compound; symmetry; case; theory; remark; result
Na3MoO4; No. 31; -; r2SCAN+U; -; "Λ50 (r2SCAN+U phonon BTE, 300 K) 13.9 nm; relative weight of four-phonon processes in the scattering of heat-conducting phonons at 300 K (r2SCAN+U Boltzmann transport) 21.0 %; r2SCAN+U isotope effect P = κ_pure/κ_nat − 1 on the lattice thermal conductivity at 300 K 0.7 %"
VAs6O12; No. 148; -; Meep, on r2SCAN; -; "wire grid polarizer contrast ratio at 365 nm 10.4 dB; WGP transmittance at 365 nm 69 %"
Sc3As2S; Immm; -; PBEsol; -; "shear modulus G 65 GPa; modulus of elasticity in tension 159 GPa"
Bi2Ga2Al2O9; No. 55; (001) face; r²SCAN; -; surface energy per unit area 0.92 J/m2
ordered Mg0.5Cd0.5S; No. 115; -; r2SCAN+rVV10; -; formation enthalpy -1.21 eV atom⁻¹
ordered Mg0.6Hg0.4Se; No. 119; wavelength: 940, thickness: 600, diameter: 5, bias: 1.2, gap: HSE06, bands: hse06, shift: -0.13; HSE06, with r2SCAN's spin-orbit correction and a shift set by hand; with an input set by hand; computed band gap energy Eg of the photodiode material 1.24 eV
Mg5RhPb; P4/mmm; -; r²SCAN; -; "density 4.85 g/cc; energy relative to competing phases 17 meV per atom; cohesive energy 2.66 eV atom⁻¹; electronic density of states at the Fermi level N(EF) 0.31 per eV per atom"
BaCa2MgSi2O8; No. 147; -; r²SCAN; -; "density 4.08 g/cc; energy relative to competing phases -8 meV per atom; cohesive energy 6.12 eV atom⁻¹"